DFT results

Calculations on Pt6SiGe2 in No. 174 with PET-OMat-S (machine-learned potential) yield an enthalpy of formation of -0.44 eV/atom.